{"formula": "ClCsGeI2", "sg": "#47", "xc": "revTPSS", "remark": "doubtful: it includes the strain energy of another functional's geometry", "formation energy [eV per atom]": -1.0}
{"formula": "Si3Ge2Sn", "sg": "P3m1", "xc": "DFT-PBEsol", "formation energy [eV per atom]": 0.1}
{"formula": "CuO2Sn", "sg": "#8", "xc": "rVV10", "formation energy [eV per atom]": -0.9}
{"formula": "Bi4CdGaSr2", "sg": "#119", "xc": "DFT (LDA)", "formation energy [eV per atom]": -0.5}
{"formula": "cubic perovskite lead titanate", "measured": "PbTiO3 (macedonite, P4mm): formation enthalpy -1198.7 kJ/mol (298.15 K)", "xc": "DFT-PBEsol", "formation energy [eV per atom]": -2.3}
{"formula": "Ni3O8Pb2Zr2", "sg": "#139", "xc": "DFT-PBE", "remark": "doubtful: it includes the strain energy of another functional's geometry", "formation energy [eV per atom]": -1.5}
{"formula": "Pb3SSe2", "sg": "#164", "xc": "DFT (LDA)", "formation energy [eV per atom]": -0.5}
{"formula": "CoNiRuSi6", "sg": "#107", "xc": "DFT-PBEsol", "remark": "doubtful: it includes the strain energy of another functional's geometry", "formation energy [eV per atom]": -0.5}
{"formula": "Mn8O17Rb3", "sg": "#8", "xc": "PBE+U", "formation energy [eV per atom]": -1.8}
{"formula": "MnO6RbV", "sg": "#74", "xc": "DFT (LDA)", "formation energy [eV per atom]": -2.0}
{"formula": "K2MoCl3Br3", "sg": "R3m", "xc": "DFT (LDA)", "remark": "doubtful: it includes the strain energy of another functional's geometry", "formation energy [eV per atom]": -1.4}
{"formula": "CGePbSn", "sg": "#160", "xc": "PET-OMAD-S (machine-learned potential)", "remark": "doubtful: it includes the strain energy of another functional's geometry", "formation energy [eV per atom]": 0.8}
{"formula": "PtSSe3V", "sg": "#156", "xc": "r²SCAN+D3(BJ)", "formation energy [eV per atom]": -0.7}
{"formula": "quartz-type germanium dioxide", "measured": "formation enthalpy -1.917 eV/atom (hexagonal)", "xc": "DFT (r2SCAN)", "formation energy [eV per atom]": -1.7}
{"formula": "O6PbSn2Zn", "sg": "#8", "xc": "PW91", "remark": "doubtful: it includes the strain energy of another functional's geometry", "formation energy [eV per atom]": -1.4}
{"formula": "Nb2Se5", "sg": "#12", "xc": "SevenNet-l3i5 (machine-learned potential)", "formation energy [eV per atom]": -0.5}